First-principles data

| Crystal | System | Functional | Remark | Result |
|---|---|---|---|---|
| low-density a-InGaZnO4 model with ρ = 4.75 g·cm⁻³ | In atom (bonded to 6 O; 2.78 Å from the defect) at interstitial H (charge +1; as a hydroxyl; nearest metals In at 2.8 Å, In at 2.8 Å, Ga at 2.8 Å, In at 2.9 Å and Ga at 2.9 Å) | r2SCAN meta-GGA | not checked against measurements; a learned potential made the glass; without the cell's charged background, about 0.2 eV higher per unit of positive charge; with the core hole its sign may differ | initial-state ΔBE(In 1s) vs. the In mean in the defect-free film -0.22 eV; initial-state In 1s core-level shift (CLS) from the same atom's binding energy in the pristine structure 0.37 eV |
| Mg at the Σ5 (210)[001] symmetric tilt grain boundary in fcc Rh | most stable site, one solute atom per 0.81 nm² | r2SCAN meta-GGA | - | smallest Mg-Rh spacing around the Mg solute 2.81 Å; Bader charge of the Mg solute 1.61 e; site volume of the Mg solute from Voronoi tessellation 16.7 Å3 |